Calculated properties

## cubic HfO2(110) deposited on cubic ScNiBi(110)
r2SCAN+rVV10 with HSE06 band edges results
valence band offset of the film with respect to the substrate: -4.31 eV
conduction band offset of the film with respect to the substrate: 0.92 eV

## PdGe on InGaP2(110)
r2SCAN results
interface energy: 0.81 J/m²

## Td-WTe2/ML SnSe
r2SCAN+rVV10 results
unrelaxed separation energy per unit area: 0.365 J/m²
interlayer distance: 3.131 Å
contact work function: 4.713 eV
vacuum level change (sheet-covered minus bare surface): -0.063 eV

## Ag(100)/ML GaTe
r2SCAN+rVV10 with HSE06 band edges results
remark: this method failed a lab check: a barrier's change between two contacts, against spectra
electron barrier height: 0.465 eV
hole barrier height: 1.658 eV

## amorphous Zn0.9Zr0.1O1.1 on 4H-SiC
dielectric-dependent PBE0 results
remark: a learned potential made the glass
calculated Eg (insulator): 3.317 eV

## tetragonal BaCu2O2(001) deposited on tetragonal Cu2CdSnS4(001)
r2SCAN+rVV10 with HSE06 band edges results
valence band offset of the film with respect to the substrate: 0.03 eV
conduction band offset of the film with respect to the substrate: 1.54 eV

## film of monoclinic SrNb2O6(010) on cubic Cu3VSe4(110)
r2SCAN+rVV10 results
work of separation per unit area: 0.64 J/m²
shortest distance across the interface: 1.91 Å
interface dipole: -0.62 eV

## Fm-3m VN(100) on P3121 Te(10-10)
r2SCAN+rVV10 results
shortest distance across the interface: 2.67 Å
interface dipole: -0.80 eV

## Ta5Si3 on CdSe(0001)
r2SCAN with HSE06 band edges results
remark: this method failed its lab check
electron barrier height: -0.43 eV
hole barrier height: 1.84 eV

## P63/mmc WS2(0001) on P3121 GaAsO4(0001)
r2SCAN+rVV10 results
work of separation per unit area: 0.30 J/m²
shortest distance across the interface: 2.80 Å
interface dipole: -0.47 eV

## film of tetragonal TaP(101) on hexagonal InGaO3(10-10)
r2SCAN+rVV10 results
remark: this method failed a lab check: work of separation
work of separation per unit area: 2.17 J/m²

## film of cubic TiRe(110) on trigonal SrMg2N2(0001)
r2SCAN+rVV10 results
remark: this method failed a lab check: work of separation
work of separation per unit area: 1.90 J/m²